DFT results

* HfO2 [Pca21], Ti on Hf's site, net spin 2 μB at charge +2 and 1 μB at charge +1: DD-r2SCAN (remark: the same atoms are lower as another defect; from an extrapolated curve; such barriers missed their lab check, and real ones can be far lower) classical barrier for hole capture at charge state +1 (configuration-coordinate diagram) 0.04 eV, Eb (Marcus), hole capture, q = +1 0.04 eV
* hexagonal GaN, (V(N)–Ca(Ga)) defect complex, net magnetization 1 μB (q = +1), 0 μB (q = 0): HSE06 (remark: such barriers missed their lab check, and real ones can be far lower) classical electron capture barrier at charge +1 from the configuration coordinate diagram 0.48 eV, electron capture barrier from Marcus theory (initial charge state +1) 0.52 eV, Eb (Marcus), hole capture, q = 0 0.00 eV